ZnTiO₃(0001) (ilmenite structure)/Sn(100) interface
functional: r²SCAN+rVV10
remark: this method failed a lab check: a work of adhesion's change between two substrates
work of interfacial separation per unit area: 0.67 J/m^2
effective work of adhesion min(W_sep, 2γ_metal): 0.67 J/m^2
θc: 83 degrees